First-principles data

When interstitial Fe in InAlP2 (P-4m2) is calculated with DFT-r2SCAN (remark: a lower state may be missing), the on-site magnetic moment of Fe in the +1 charge state, integrated over the PAW sphere is 2.67 μB and the on-site magnetic moment of Fe in the 0 charge state, integrated over the PAW sphere is 2.07 μB.